Simulation summary

r²SCAN+rVV10 gives RbAmS2 in R-3m a net magnetization of 1.50 μB/atom. r²SCAN gives RhPt7Bi2Sb2 in I4/mmm a calculated energy gap including spin-orbit interaction of 0.00 eV. r²SCAN predicts that MgZr2Au2 in P4/mbm has an imaginary dielectric function ε_2 (interband only) at 3 eV of 13 and an imaginary dielectric function ε_2 (interband only) at 5 eV of 4.5. r²SCAN+rVV10 predicts that FeNbSe2 in P2_1/c (remark: metallic, and in good metals electrons carry most of the heat) has a B/G of 2.03, a longitudinal wave speed c_L of 3.32 km/s, a transverse sound velocity of 1.81 km/s, a mean sound speed of 2.02 km/s, a Debye temperature θ_D of 220 K and a theoretical minimum κ_L of 0.52 W m-1 K-1. r²SCAN gives TmOsB4 in Pbam an optical absorption per unit volume of a small spherical particle in water between 400 and 700 nm of 11 μm²/μm³ and an optical absorption per unit volume of a small spherical particle in water between 700 and 1350 nm of 6.8 μm²/μm³. r²SCAN gives GeSe in Pmmn an elastic tensor component C11 of 96.1 GPa, an elastic tensor component C12 of 5.1 GPa, an elastic tensor component C13 of 34.6 GPa, an elastic tensor component C22 of 140 GPa, an elastic tensor component C23 of -12.5 GPa and an elastic tensor component C33 of 27.5 GPa. r²SCAN+rVV10 gives CsAgIrCl6 in P312 a net magnetization of 0.11 μB/atom. r²SCAN+rVV10 predicts that C13H12O5 in P2_1 has a m_e* of 2.30 m₀. r²SCAN predicts that U3Ir3Sb4 in I-43d has a ħω_p of 1.19 eV, a Fermi-surface rms average of v_F of 1.13 ×10⁵ m/s, a ρλ of 45.7 ×10⁻¹⁶ Ω m² and a spin polarization P of the electric current of -52 %. r²SCAN+rVV10 shifted to the HSE06 gap predicts that LiSc2I6 in P-1 has a RI at 589 nm (along b) of 0.14, a refractive index at 589 nm for light polarized at 26° to a of 2.15 and a 589 nm refractive index for polarization 33° off the c-axis of 2.26. r²SCAN predicts that the 193Ir Mössbauer spectrum of Y2TiIr3Si4 in P-4m2 has a site-averaged isomer shift δ_IS (rel. to Ir metal) of 1.04 mm/s. r²SCAN+U gives RbFePdF6 in P312 a net magnetization of 0.33 μB/atom. r²SCAN+rVV10 gives CeGdSe4S2 in Amm2 a V/N of 22.6 Å^3/atom. r²SCAN+rVV10 gives NaAc2InTe4 in P2/m a formation energy of -1.43 eV per atom. r²SCAN predicts that La2CoCu3 in Pmm2 has a mean atomic spin moment of cobalt including its induced spin density of 0.94 μB. r²SCAN predicts that RuZn2Si in P6_3/mmc (remark: metallic, and in good metals electrons carry most of the heat) has a B/G of 2.52, a longitudinal wave speed c_L of 5.53 km/s, a transverse sound velocity of 2.82 km/s, a mean sound speed of 3.16 km/s, a Debye temperature θ_D of 385 K and a theoretical minimum κ_L of 1.0 W m-1 K-1.